Computed values

| Compound | Symmetry | Method | Result |
|---|---|---|---|
| ReMoSSe3 | P3m1 | r2SCAN-L | electronic DOS in a window of about ±0.2 eV centered on the Fermi energy 0.624 states/eV per atom |
| GaCuPt | P63/mmc | TASK | electronic DOS in a window of about ±0.2 eV centered on the Fermi energy 0.259 states/eV per atom |
| NbHfN2 | P63/mmc | optPBE-vdW | lowest optical phonon frequency at Γ (imaginary shown as negative) 80.93 cm^-1 |
| TiSi3C4 | P3m1 | GAM | elastic stiffness c13 67.63 GPa; elastic stiffness c33 449.6 GPa; elastic stiffness c44 67.29 GPa; Hill-averaged Poisson ratio 0.247; longitudinal sound velocity vl (polycrystalline) 10.13 km s⁻¹; polycrystalline transverse sound velocity 5.876 km s⁻¹ |